Compound, Space group, Method, Remark, "Energy of mixing ΔE_mix (reference states: InSe2 and AlSe2, both in space group C2/m) [meV/atom]"
monoclinic ordered Al0.5In0.5Se2, "C2/m, #12", PBEsol+D3(BJ), doubtful: it includes the strain energy of another functional's geometry, 19.90
monoclinic ordered Al0.25In0.75Se2, "Cm, #8", PET-OMat-S+D3(BJ) (machine-learned potential), doubtful: the cell and its end members may not have kept one structure, 16.80